According to optB88-vdW//r2SCAN+rVV10, the reaction O-[C3H9Si]* + HfCp(NMe2)3 → O-Hf(C5H5)(NMe2)2* + [C3H9Si]NMe2 (HfCp(NMe2)3 = (cyclopentadienyl)tris(dimethylamido)hafnium) at a full inhibitor layer of (dimethylamino)trimethylsilane (bound by SiMe3(NMe2) + H* → SiC3H9* + C2H7N; 2.8 per nm²) on amorphous SiO2 with 4.1 OH per nm² (1.45 nm² cell) (remark: not checked against measurements; an unconfirmed saddle; one patch of a glass that a learned potential made; the slab has a lower form) has a transition-state energy referenced to the reactants at infinite separation of 1.79 eV and a ΔE‡ (from the adsorbed state) of 2.72 eV.